crystal  space group  system  functional  energy of formation [eV]
ordered ZnSe0.2S0.8  I-4m2  neutral Zn vacancy (V_Zn), Zn-rich conditions  r2SCAN  4.1